Computed values

Compound  Symmetry  System  Theory  Surface energy [J/m2]
In2AlP2As (010) surface  Cm  10.3 Å film  DFT (PBEsol)  0.7